Q: What does r2SCAN+rVV10 give for melt-quenched amorphous 66Al$_2$O$_3$·34La$_2$O$_3$ (remark: a learned potential made the glass)?
A: The specific mass is 4.56 g/cm^3.